DFT results

1. AlMo3 (Pm-3n, #223), vacancy-mediated migration of palladium, substitutional on the Mo site, paired with V_Mo: DFT (r2SCAN) QTAIM (Bader) net atomic charge of Pd at the saddle point -1.28 e, magnetic moment of Pd at the transition state 0 μB, relaxation volume ΔV_rel at the transition state -0.5 Å3, d_min(Pd-Mo) at the TS 2.57 angstrom, d_min(Pd-Al) at the TS 2.59 angstrom
2. ScAl (Pm-3m), Pd migration by the vacancy mechanism, on Al's site, paired with a vacancy of Al: DFT (r2SCAN) QTAIM (Bader) net atomic charge of Pd at the saddle point -1.98 e, magnetic moment of Pd at the transition state 0 μB, relaxation volume ΔV_rel at the transition state 7.5 Å3, d_min(Pd-Sc) at the TS 2.74 angstrom, d_min(Pd-Al) at the TS 3.02 angstrom
3. Ag (elemental silver) (Fm-3m, #225), Pd on Ag's site at the coherent twin boundary on (111): r2SCAN (VASP) net atomic charge of Pd from Bader analysis, site nearest the fault plane -0.2 e, closest palladium–silver contact at the position nearest the plane of the fault 2.885 angstrom, Pd off-site displacement (site nearest the fault plane) 0.00 angstrom, palladium Bader net charge away from the fault (bulk-like site) -0.2 e, d_min(Pd–Ag) far from the fault 2.883 angstrom, distance of the Pd atom from its ideal site in the bulk-like region far from the fault 0.00 angstrom